Mn$_{12}$P$_7$ [P-6, hexagonal]
functional: r²SCAN
E$_{form}$: -0.54 eV/atom

Rb$_2$Cu$_3$CoF$_{12}$ [P-1, triclinic]
functional: r²SCAN+U
E$_{form}$: -2.19 eV/atom

C$_4$H$_{14}$MgN$_2$O$_{10}$P$_2$ [P2$_1$, monoclinic]
functional: r²SCAN+rVV10
E$_{form}$: -1.11 eV/atom

C$_{17}$H$_{14}$FeO$_3$ [P-1, triclinic]
functional: r²SCAN+rVV10
E$_{form}$: -0.14 eV/atom

Ca$_3$CoC$_4$ [C2/m, monoclinic]
functional: r²SCAN
E$_{form}$: -0.14 eV/atom

Hf$_2$SnN [R3m, rhombohedral]
functional: r²SCAN
E$_{form}$: -1.09 eV/atom

Li$_4$Ba$_2$InBi$_3$ [P-4m2, tetragonal]
functional: r²SCAN+rVV10
E$_{form}$: -0.76 eV/atom

CsNaZnCl4 [P21/m]
functional: r²SCAN+rVV10
E$_{form}$: -1.93 eV/atom